At the DFT-r2SCAN level, CaThNi4 in P6/mmm shows a crystal density of 7.72 g/cc, a decomposition energy ΔE_d (compound minus competing phases) of 75 meV/atom, a cohesion energy of 4.67 eV/atom and a Fermi-level density of states of 0.43 per eV per atom.

At the DFT-r2SCAN level, Ra2SrTeO6 in Fm-3m shows a crystal density of 7.71 g/cc, a decomposition energy ΔE_d (compound minus competing phases) of -84 meV/atom and a cohesion energy of 4.92 eV/atom.

At the r²SCAN+rVV10 level, Li2SnTeO6 in #34 shows a crystal density of 5.48 g/cc, a decomposition energy ΔE_d (compound minus competing phases) of -12 meV/atom and a cohesion energy of 4.44 eV/atom.

At the vdW-DF-cx level, K2CdI2F2 in #139 shows a crystal density of 4.30 g/cc and a decomposition energy ΔE_d (compound minus competing phases) of -1 meV/atom.

According to DFT-r2SCAN, CuZnS2 in #115 has a crystal density of 4.36 g/cc, a decomposition energy ΔE_d (compound minus competing phases) of 21 meV/atom, a cohesion energy of 3.44 eV/atom and a Fermi-level density of states of 0.44 per eV per atom.

At the DFT-r2SCAN level, LaAuPb in P-62m (no spin) shows a crystal density of 11.08 g/cc, a cohesion energy of 4.14 eV/atom and a Fermi-level density of states of 0.618 per eV per atom.

At the r²SCAN+D4 level, ZnW2O2S5 in #5 shows a crystal density of 4.27 g/cc and a decomposition energy ΔE_d (compound minus competing phases) of 317 meV/atom.

According to DFT-r2SCAN, N-wollastonite (YSiO2N) in #15 has a crystal density of 4.18 g/cc, a decomposition energy ΔE_d (compound minus competing phases) of 0 meV/atom and a cohesion energy of 6.73 eV/atom.

At the r²SCAN+D4 level, As2Se in Cmcm shows a crystal density of 4.70 g/cc and a Fermi-level density of states of 0.02 per eV per atom.

According to DFT-r2SCAN, ZrGeSi in #63 (treated as non-magnetic) has a crystal density of 6.06 g/cc, a cohesion energy of 5.37 eV/atom and a Fermi-level density of states of 0.215 per eV per atom.

According to r²SCAN+rVV10, SrSn3S4 in #4 has a crystal density of 4.71 g/cc and a cohesion energy of 4.09 eV/atom.

At the optB86b-vdW level, HgAs2O3 in #191 shows a crystal density of 4.80 g/cc and a decomposition energy ΔE_d (compound minus competing phases) of 157 meV/atom.

According to DFT-r2SCAN, Na3TaI2F6 in P-3 has a crystal density of 3.97 g/cc, a decomposition energy ΔE_d (compound minus competing phases) of 24 meV/atom and a cohesion energy of 4.37 eV/atom.

According to DFT-r2SCAN, hexagonal Y2O2S in #164 has a crystal density of 4.89 g/cc and a cohesion energy of 6.89 eV/atom. In experiments on it, the density is 4.9 g/cm³ (Tb-activated phosphor).

According to r²SCAN+U, LuCoO3 in #11 has a crystal density of 8.58 g/cc and a decomposition energy ΔE_d (compound minus competing phases) of -6 meV/atom.

At the DFT-PBE level, Ni3As in Pm-3m shows a crystal density of 8.97 g/cc, a decomposition energy ΔE_d (compound minus competing phases) of 60 meV/atom, a cohesion energy of 4.45 eV/atom and a Fermi-level density of states of 1.14 per eV per atom.

According to DFT-r2SCAN, TiNi12Si3 in #229 has a crystal density of 8.16 g/cc, a decomposition energy ΔE_d (compound minus competing phases) of 17 meV/atom, a cohesion energy of 5.09 eV/atom and a Fermi-level density of states of 0.42 per eV per atom.

At the DFT-r2SCAN level, TaO(AsO4) in #29 shows a crystal density of 5.29 g/cc, a decomposition energy ΔE_d (compound minus competing phases) of -58 meV/atom and a cohesion energy of 5.80 eV/atom.

At the DFT-r2SCAN level, TaSiSb in #129 shows a crystal density of 10.06 g/cc, a decomposition energy ΔE_d (compound minus competing phases) of 67 meV/atom, a cohesion energy of 5.38 eV/atom and a Fermi-level density of states of 0.20 per eV per atom.

At the DFT-r2SCAN level, EuNi2Si2 in I4/mmm shows a crystal density of 6.95 g/cc, a decomposition energy ΔE_d (compound minus competing phases) of -27 meV/atom, a cohesion energy of 4.85 eV/atom and a Fermi-level density of states of 0.87 per eV per atom.

At the DFT-r2SCAN level, ZrNi4In in #216 shows a crystal density of 9.06 g/cc, a decomposition energy ΔE_d (compound minus competing phases) of -13 meV/atom, a cohesion energy of 4.83 eV/atom and a Fermi-level density of states of 0.79 per eV per atom.

According to r²SCAN+rVV10, CsICl2 in R-3m has a crystal density of 4.01 g/cc, a decomposition energy ΔE_d (compound minus competing phases) of -52 meV/atom and a cohesion energy of 2.60 eV/atom. Measurements on it find a density of 3.86 g/cm³.

According to DFT-r2SCAN, Sc2NF3 in #224 has a crystal density of 4.00 g/cc, a decomposition energy ΔE_d (compound minus competing phases) of 350 meV/atom and a cohesion energy of 5.79 eV/atom.

According to r²SCAN+rVV10, EuSn2Sb2 in P-3m1 has a crystal density of 6.33 g/cc, a decomposition energy ΔE_d (compound minus competing phases) of 83 meV/atom, a cohesion energy of 3.43 eV/atom and a Fermi-level density of states of 0.10 per eV per atom.